[r2SCAN] Cd1 S1 [P63mc], wurtzite-type, stretched along [2-1-10] with transverse and shear stresses relaxed to zero: transverse strain (perpendicular to the load and to [0001], at 15% tensile strain) = -8.8 %, transverse strain (perpendicular to the load and to [0001], at 15.6% tensile strain) = -9.4 %, transverse strain (perpendicular to the load and to [0001], at 16.2% tensile strain) = -9.9 %, transverse strain (perpendicular to the load and to [0001], at 17.5% tensile strain) = -10.9 %, transverse strain (perpendicular to the load and to [0001], at 19.1% tensile strain) = -12.5 %, transverse strain (perpendicular to the load and to [0001], at 19.5% tensile strain) = -13.0 %
[B3LYP-D4/C-PCM] intermediate in the aqueous cleavage of the Si-Si bond of SiH2(SiH3)-SiH3 (a cluster model of silicon) by HF2⁻, 1 further explicit water, etchant at 1 mol/L, associative path; at this point: adduct: Si-Si distance (bond to the leaving group) = 2.343 Å, Si-F distance (new bond) = 2.000 Å, angle between the new bond and the bond to the leaving group = 90 degrees
[BEEF-vdW on rev-vdW-DF2 geometries] pristine (110) surface of rutile SnO2, ordered monolayer of the thiol C10H5F17S (R-SH → RS* + H*, R = 1H,1H,2H,2H-perfluorodecyl, H* on a surface anion), 1-molecule cell, 2.33 molecules/nm² (remark: this kind of calculation missed its lab check; sensitive to the slab's thickness; such changes were mostly too negative): change in work function on coating (the step in the vacuum level, with no band bending) = 0.01 eV
[PBEsol ΔSCF on r2SCAN+rVV10 geometries] hydroxylated (001) surface of anatase TiO2 with 4.7 terminal OH groups per nm², surface O atom (bonded to Ti, and to Ti of the adsorbate; 0.4 Å above the adsorbate-free surface's top heavy atom) beside the adsorbed product of the step O-H* + TiCl4 → O-TiCl3* + HCl, adsorption density 0.78 nm⁻² (remark: its lab check passed, but had no case like this; the real surface's full reconstruction is left out; the product may have lower forms): core-level O 1s binding energy (from the vacuum level of the adsorbate-free surface, calibrated to one measured line) = 535.73 eV, core-level O 1s binding-energy shift (relative to the substrate's own line) = 0.04 eV
[HSE06 ΔSCF on r2SCAN+rVV10 geometries] bare monoclinic ZrO2(-111), S atom (bonded to 2 H, and to Zr of the surface; donating an H bond to O) of intact adsorbed H2S, coverage 0.75 per nm² (remark: not checked against measurements; at best metastable, as a reacted form is lower): core-level S 2p3/2 binding-energy shift (relative to S bonded to 2 H in gaseous H2S) = -1.37 eV
[optB88-vdW//rev-vdW-DF2] Ni(PF3)4* → Ni(PF3)3* + PF3* step on a mixed Ni/Si-terminated NiSi(111) slab carrying 5.2 co-adsorbed Cl per nm², 1.54 nm² of surface per periodic cell (remark: the same calculation in rev-vdW-DF2 missed its lab check on clean surfaces' barriers; the barrier may be too high, as the path starts above the reactants' lowest state; the layer rearranges into a higher form than its reference, and a lower one may exist; the search may have missed a lower arrangement of the layer): activation barrier from the adsorbed reactant = 1.53 eV, energy of the transition state relative to the gas-phase reactant = 0.76 eV
[optB88-vdW//rev-vdW-DF2] surface reaction CH3NH* → CH3* + NH* on tetragonal MoSi2(110) (Mo/Si termination) (remark: the same calculation in rev-vdW-DF2 missed its lab check): activation barrier from the adsorbed reactant = 1.59 eV
[PBEsol ΔSCF on r2SCAN+rVV10 geometries] pristine platinum (111) substrate, Ga atom (in C2H5Ga; bonded to C, and to 3 Pt of the surface) of reacted GaEt3 (split into C2H5Ga (on Pt) and 2 × C2H5 (on Pt)), adsorption density 0.94 nm⁻² (remark: not checked against measurements; other products may be lower): core-level Ga 2p3/2 binding-energy shift (relative to Ga bonded to 3 C in gaseous GaEt3, after adding the adsorbate-free surface's work function) = -0.64 eV
[rev-vdW-DF2] SiHI(ads) → SiI(ads) + H(ads) on CoSi2(110) with mixed Co/Si termination (remark: not checked against measurements): reaction energy (each species adsorbed separately) = -0.37 eV
[r2SCAN] a-InZnO (In:Zn = 1:2), Zn atom (bonded to 4 O; 2.98 Å from the defect) at an O vacancy (charge +2; the missing O was bonded to 1 In and 3 Zn; nearest metals Zn at 1.9 Å, Zn at 2.3 Å, In at 2.3 Å, Zn at 2.6 Å and Zn at 2.9 Å) (remark: not checked against measurements; a learned potential made the glass; without the cell's charged background, about 0.2 eV higher per unit of positive charge; with the core hole its sign may differ): initial-state Zn 1s binding-energy shift (relative to its element's mean in the defect-free film) = 0.04 eV, initial-state Zn 1s binding-energy shift (relative to the same atom without the defect) = 0.00 eV
[r2SCAN on r2SCAN+rVV10 geometries] amorphous GeSe2, reaction Ge-Se + HBr → Ge-Br + H-Se of one molecule with one Ge-Se bond, at one 2.39 Å bond picked for a low transition state, with the attacked Ge bonded to 4 Se, and the leaving Se to 2 Ge at an angle of 103° to the bond (remark: barely checked against measurements; a learned potential made the glass; probably about 0.2 eV too low, to judge by coupled cluster on molecules; the highest of 3 saddles; a higher saddle may lie on the way): activation barrier (from the molecule's lowest state beside the bond) = 0.51 eV
[r2SCAN+rVV10] parallel-plate capacitor of wurtzite-type Al0.86Sc0.14N(0001) with both Al(111) plates grounded, sharp-interface monodomain model, 8 cation planes, ordered supercell with zigzag minority-cation chains, Al (fcc, Fm-3m) strained to the film's in-plane cell (remark: not checked against measurements; an electrode reconstructed): out-of-plane polarization in the film's middle as a share of the bulk's = 101 %
[r2SCAN on HSE06 geometries] 4H-SiC [P63mc], S on Si's site, 4H polytype, charge -1, spin 1/2, on the quasi-cubic site of Si, about Cs symmetry, nucleus: C with 4 Si at 1.88 to 1.92 Å, 3.14 Å from the atom with the most spin (remark: in a test radical the isotropic part was over 25% off the all-electron value): isotropic ¹³C hyperfine coupling a = 44.9 MHz, axial ¹³C hyperfine coupling b (A∥ = a + 2b) = 0.90 MHz
[PBEsol on HSE06 geometries] 2H-AlN, pair made of a Hf-on-Al substitution and H at an interstitial site, charge -1, spin 1/2, about C1 symmetry, nucleus: N with 4 Al at 1.86 to 1.91 Å, 3.62 Å from the atom with the most spin: isotropic ¹⁴N hyperfine coupling a = 28.9 MHz, axial ¹⁴N hyperfine coupling b (A∥ = a + 2b) = 1.44 MHz, quadrupole coupling eQVzz/h of ¹⁴N = -0.15 MHz, net spin on the atom (in its Voronoi cell) = 0.046 electrons
[r2SCAN ΔSCF on r2SCAN+rVV10 geometries] bixbyite-phase In2O3(111) after hydroxylation, with 3.4 OH/nm² in bridging positions, C atom (in C2H6GaO; bonded to 2 H, C and Ga) of the adsorbed product of the step O-GaEt2* + H2O → O-GaEt(OH)* + C2H6 (earlier: GaEt3 binds at O-H and loses Et as C2H6), adsorption density 0.56 nm⁻² (remark: not checked against measurements; the product may have lower forms): core-level C 1s binding-energy shift (relative to C bonded to 2 H, C and Ga in gaseous GaEt3) = -1.07 eV, initial-state part of the C 1s shift (relative to C bonded to 2 H, C and Ga in gaseous GaEt3) = -0.21 eV, final-state (screening) part of the C 1s shift (relative to C bonded to 2 H, C and Ga in gaseous GaEt3) = -0.86 eV
[HSE06 ΔSCF on r2SCAN geometries] a-In–Ga–Zn–O with cation ratio In:Ga:Zn = 5:1:6, In atom (with a share of the trapped electrons; neighbours O at 2.15, 2.17, 2.18, 2.22 and 2.29 Å; nearest metal In at 2.94 Å; 1.89 Å from the defect) at an O vacancy with one H 2.5 Å away (charge -1; as H on metal; the missing O was bonded to 2 In and 2 Zn; the metals nearest to the vacant site are In at 1.6 Å, In at 1.9 Å, In at 2.5 Å, Zn at 2.5 Å and Zn at 2.8 Å) (remark: not checked against measurements; a learned potential made the glass; it may ionize in a larger cell; metals trap two of the electrons, and in HSE06 such forms are almost never as stable as charge +1; includes a lasting rearrangement of the glass; without the cell's charged background, about 0.2 eV higher per unit of positive charge): core-level In 3d binding-energy shift (relative to its element's mean in the defect-free film) = -0.60 eV